Crystal & System & Functional & Remark & Initial-state Zn 1s binding energy relative to the average for zinc in the defect-free film [eV] & Zn 1s binding energy shift in the initial-state approximation, relative to the same atom without the defect [eV] \\
\hline
a-InZnO (In:Zn = 5:1) & Zn atom (bonded to 5 O; 2.51 Å from the defect) at interstitial H (charge +1; as a hydroxyl; nearest metals Zn at 2.5 Å, Zn at 2.5 Å, In at 2.7 Å, In at 2.7 Å and In at 2.8 Å) & DFT-r2SCAN & not checked against measurements; a learned potential made the glass; without the cell's charged background, about 0.2 eV higher per unit of positive charge; with the core hole its sign may differ & -0.06 & -0.13 \\